formula & system & theory & minimum W–W separation [Å] & min. W-Cu interatomic distance, d$_{min}$ [Å] & Bader-analysis charge state of the tungsten solute (negative = electrons gained) [e] & GB expansion along the plane normal, referenced to the clean GB [Å] \\
\hline
W at the Σ19 (331)[1-10] symmetric tilt grain boundary in fcc Cu & substituting for Cu, 3.59 solute atoms per nm² & r²SCAN & 2.53 & 2.69 & 0.42 & 0.09 \\